## O vacancy near the interface between amorphous HfO2 and monolayer WS2, HfO2 on top, a-HfO2 side, 1.1 Å from interface 1, site with 2 Hf nearest neighbors
HSE06+D3(BJ) results
remark: one site in one model; the defect moves or rebonds away from this site
net spin moment of the cell at charge +2: 0.00 μ_B
shortest Hf···Hf separation across the vacancy, charge state +2: 3.39 Å

## C dangling bond back-bonded to three Si atoms near the Al2O3/4H-SiC(0001) interface, 4H-SiC(000-1) C-face/Al2O3, interface no. 2, 1.0 Å on the semiconductor side
HSE results
remark: one site in one model
net spin moment of the cell at charge 0: 1 μ_B
nearest-neighbour distance of the C atom (C–Si), q = 0: 1.845 Å
partial charge of the carbon atom from intrinsic atomic orbitals, charge state 0: -0.82 e
Hirshfeld spin moment of the C atom carrying the most spin, charge state 0: 0.58 μ_B

## oxygen interstitial near the heterointerface of an amorphous HfO2 film on amorphous InGaZn4O7, 0.5 Å into the amorphous InGaZn4O7 from interface 1, bonded to 1 Ga + 1 Hf + 1 O at charge 0, bonded to 1 Ga + 1 Hf + 2 Zn at charge -2
HSE results
remark: one site in one model
net spin moment of the cell at charge -2: 0.00 μ_B
nearest-neighbour distance of the O atom (O–Ga), q = -2: 1.905 Å
partial charge of the oxygen atom from intrinsic atomic orbitals, charge state -2: -1.03 e

## V_O + 2H near the interface of a-Al2O3 on bixbyite In2O3(001), at a depth of 7.3 Å from interface 1 in bixbyite In2O3
HSE results
remark: one site in one model
net spin moment of the cell at charge +2: 0.00 μ_B

## V_O + N near the interface of a-Al2O3 on a-In3GaZn2O8, 0.4 Å deep in a-Al2O3, measured from interface 2
HSE results
remark: one site in one model
net spin moment of the cell at charge +4: 1 μ_B
nearest-neighbour distance of the N atom (N–O), q = +4: 1.279 Å
partial charge of the nitrogen atom from intrinsic atomic orbitals, charge state +4: 0.13 e
Hirshfeld spin moment of the N atom carrying the most spin, charge state +4: 0.52 μ_B

## Si vacancy with added H near the interface of HfO2/SiO2 on Si0.75Ge0.25(001) strained to Si, 3.1 Å into Si0.75Ge0.25 from interface 1 (top (001) face of Si0.75Ge0.25, in contact with SiO2)
HSE results
remark: one site in one model
net spin moment of the cell at charge -3: 0.00 μ_B
nearest-neighbour distance of the H atom (H–Si), q = -3: 1.489 Å
partial charge of the hydrogen atom from intrinsic atomic orbitals, charge state -3: -0.08 e

## N vacancy near the interface of pseudomorphic Al0.5Ga0.5N on GaN(0001), 6.2 Å into GaN from interface 2, N-polarity (000-1) face of GaN touching Al0.5Ga0.5N, 4 bonds to Ga
HSE results
remark: one site in one model
net spin moment of the cell at charge +1: 0.00 μ_B
shortest Ga···Ga separation across the vacancy, charge state +1: 3.20 Å

## freestanding monolayer h-BN with Pd substituted at the N site
HSE results
remark: such sites, shapes and spins missed their lab check
total spin moment, charge state -1: 0.0 μ_B
nearest-neighbor distance of the Pd atom (to B) in the -1 charge state: 2.06 Å
Bader charge on Pd (q = -1): -0.85 e

## an O vacancy near the interface of amorphous Al2O3 on amorphous InGa3Zn2O8, 3.9 Å into the amorphous InGa3Zn2O8 from interface 2, at a site bonded to 2 Ga + 1 Zn
HSE results
remark: one site in one model
net spin moment of the cell at charge +2: 0.00 μ_B
smallest Ga-Zn spacing across the vacancy for defect charge +2: 3.15 Å

## Si dangling bond (backed by three N) with added O near the interface of SiO2 on Si3N4, 2.0 Å deep in a-Si3N4, measured from interface 1
HSE results
remark: one site in one model; the defect moves or rebonds away from this site
net spin moment of the cell at charge -1: 0.00 μ_B
nearest-neighbour distance of the O atom (O–H), q = -1: 0.998 Å
partial charge of the oxygen atom from intrinsic atomic orbitals, charge state -1: -0.86 e

## substitutional vanadium (V on S) in free-standing 1L 2H-MoS2
HSE results
remark: may be a broken-symmetry spin state; such sites, shapes and spins missed their lab check
total spin moment, charge state +1: 2 μ_B
total spin moment, charge state 0: 1 μ_B
total spin moment, charge state -1: 2 μ_B

## O dangling bond (backed by two Hf) near the interface of amorphous HfO2 on monolayer MoS2, 1.2 Å deep in a-HfO2, measured from interface 1
HSE06+D3(BJ) results
remark: one site in one model
net spin moment of the cell at charge 0: 1 μ_B
nearest-neighbour distance of the O atom (O–Hf), q = 0: 2.077 Å
partial charge of the oxygen atom from intrinsic atomic orbitals, charge state 0: -0.52 e
Hirshfeld spin moment of the O atom carrying the most spin, charge state 0: 0.71 μ_B

## one Br atom on free-standing monovacancy (V_C) graphene, as landed
RPBE-D3(0) on r2SCAN+rVV10 geometries results
total magnetic moment: 0.98 μ_B

## nitrogen on oxygen's site with extra hydrogen near the interface of amorphous SiO2 on amorphous InGaZnO4, model 2, 1.8 Å deep in a-SiO2, measured from interface 1
HSE results
remark: one site in one model; the passivant doesn't stay bonded at the defect
net spin moment of the cell at charge +2: 0.00 μ_B

## near-interface Si_C defect in SiO2/4H-SiC(1-100), mixed O/Si coordination (1 O, 3 Si), 0.2 Å inside a-SiO2 from interface 1
HSE results
remark: one site in one model
net spin moment of the cell at charge +2: 0.00 μ_B
nearest-neighbour distance of the Si atom (Si–O), q = +2: 1.718 Å
partial charge of the silicon atom from intrinsic atomic orbitals, charge state +2: 0.61 e

## W on In's site with added H near the interface of amorphous HfO2 on amorphous In3GaZn2O8, 1.3 Å into the amorphous In3GaZn2O8 from interface 1
HSE results
remark: one site in one model; its depth differs with its charge
net spin moment of the cell at charge +4: 0.00 μ_B

## H_i close to the Si(001)–Si4O5N2 boundary, 0.9 Å into the Si from interface 1, bonded to 1 N at charge +1, bonded to 1 Si at charge -1
HSE results
remark: one site in one model
net spin moment of the cell at charge 0: 1 μ_B
nearest-neighbour distance of the H atom (H–Si), q = 0: 1.526 Å
partial charge of the hydrogen atom from intrinsic atomic orbitals, charge state 0: -0.09 e
Hirshfeld spin moment of the Si atom carrying the most spin, charge state 0: 0.27 μ_B

## Cl on S's site in free-standing monolayer WSSe (Janus 2H)
HSE results
remark: such sites, shapes and spins missed their lab check
total spin moment, charge state -1: 0.0 μ_B
nearest-neighbor distance of the Cl atom (to W) in the -1 charge state: 2.54 Å
Bader charge on Cl (q = -1): -0.57 e

## Ge on In's site with added H near the interface of amorphous HfO2 on amorphous In2O3, 3.1 Å into the amorphous In2O3 from interface 1
HSE results
remark: one site in one model
net spin moment of the cell at charge +2: 0.00 μ_B

## V_O–2H complex near the interface of a-Al2O3 on a-InGaZnO4, 2.0 Å deep in a-Al2O3, measured from interface 2
HSE results
remark: one site in one model; the passivant doesn't stay bonded at the defect; its depth differs with its charge
net spin moment of the cell at charge +4: 0.00 μ_B

## interstitial O near the interface of SiO2 on Si(110), 0.3 Å into the Si from interface 1, bonded to 3 Si at charge +2, bonded to 2 Si at charge 0
HSE results
remark: one site in one model; its depth differs with its charge
net spin moment of the cell at charge +2: 0.00 μ_B
nearest-neighbour distance of the O atom (O–Si), q = +2: 1.685 Å
partial charge of the oxygen atom from intrinsic atomic orbitals, charge state +2: -0.81 e

## Te_S in free-standing monolayer 1T-HfS2
HSE results
remark: such sites, shapes and spins missed their lab check
total spin moment, charge state 0: 0.0 μ_B
nearest-neighbor distance of the Te atom (to Hf) in the 0 charge state: 2.90 Å
Bader charge on Te (q = 0): -0.89 e

## H_i close to the Si(001)–Al2O3 boundary, 7.9 Å into the Si from interface 2, the lower (001) face of Si against Al2O3, bonded to 2 Si at charge +1, bonded to 1 Si at charge -1
HSE results
remark: one site in one model
net spin moment of the cell at charge -1: 0.00 μ_B
nearest-neighbour distance of the H atom (H–Si), q = -1: 1.672 Å
partial charge of the hydrogen atom from intrinsic atomic orbitals, charge state -1: -0.23 e

## V_O + S near the interface of a-HfO2 on a-InGa3Zn2O8, 0.7 Å deep in a-InGa3Zn2O8, measured from interface 1
HSE results
remark: one site in one model
net spin moment of the cell at charge +2: 0.00 μ_B
nearest-neighbour distance of the S atom (S–O), q = +2: 1.624 Å
partial charge of the sulfur atom from intrinsic atomic orbitals, charge state +2: 0.02 e

## threefold-coordinated Ga atom with one dangling bond and three N neighbours, near the interface between Si3N4 and the polar faces of GaN, interface 1 (Si3N4 on Ga-polar GaN(0001)), 0.6 Å into the GaN
HSE results
remark: one site in one model; the defect moves or rebonds away from this site
net spin moment of the cell at charge -1: 0.00 μ_B
nearest-neighbour distance of the Ga atom (Ga–N), q = -1: 1.976 Å
partial charge of the gallium atom from intrinsic atomic orbitals, charge state -1: 0.56 e

## O dangling bond (back-bonded to two Hf atoms) with added H near the amorphous HfO2/monolayer WSe2 interface, 1.5 Å deep in a-HfO2, measured from interface 1
HSE06+D3(BJ) results
remark: one site in one model
net spin moment of the cell at charge 0: 0.00 μ_B

## interstitial N inside the layer in free-standing monolayer 2H-MoTe2
HSE results
remark: the same atoms are lower as another defect; may be a broken-symmetry spin state; such sites, shapes and spins missed their lab check
total spin moment, charge state -1: 2 μ_B
total spin moment, charge state -2: 1 μ_B

## H interstitial near the interface of pseudomorphic Al0.25Ga0.75N with GaN(0001), 5.2 Å into the Al0.25Ga0.75N from interface 2, the N face, (000-1), of GaN against Al0.25Ga0.75N, bonded to 1 Ga + 1 N at charge +1, bonded to 3 Ga at charge -1
HSE results
remark: one site in one model
net spin moment of the cell at charge -1: 0.00 μ_B
nearest-neighbour distance of the H atom (H–Ga), q = -1: 1.83 Å
partial charge of the hydrogen atom from intrinsic atomic orbitals, charge state -1: -0.25 e

## Sb-for-Se substitution in a freestanding 2H-phase MoSe2 monolayer
HSE results
remark: such sites, shapes and spins missed their lab check
total spin moment, charge state -1: 0.0 μ_B
nearest-neighbor distance of the Sb atom (to Mo) in the -1 charge state: 2.74 Å
Bader charge on Sb (q = -1): 0.02 e

## B/SiO2 (one atom on a pristine free-standing hexagonal bilayer), at the maximum of the minimum-energy path through the sheet
RPBE-D3(0) on r2SCAN+rVV10 geometries results
total magnetic moment: 1 μ_B

## onefold-coordinated O dangling bond (one Ge neighbour) near the interface of GeO2 on Ge(001), model 2, 4.3 Å deep in a-GeO2, measured from interface 2
HSE results
remark: one site in one model
net spin moment of the cell at charge 0: 1 μ_B
nearest-neighbour distance of the O atom (O–Ge), q = 0: 1.769 Å
partial charge of the oxygen atom from intrinsic atomic orbitals, charge state 0: -0.49 e
Hirshfeld spin moment of the O atom carrying the most spin, charge state 0: 0.83 μ_B

## freestanding MoSi2N4 monolayer with one inner N atom replaced by Mo
HSE results
remark: such sites, shapes and spins missed their lab check
total spin moment, charge state +1: 0.0 μ_B
total spin moment, charge state 0: 1 μ_B
total spin moment, charge state -1: 0.0 μ_B
total spin moment, charge state -2: 3 μ_B